| Crystal | Space group | Functional | Incompressibility [GPa] |
|---|---|---|---|
| RbIO3 | R3m | r2SCAN | 27 |
| BaPbF4 | R-3m | r2SCAN | 69 |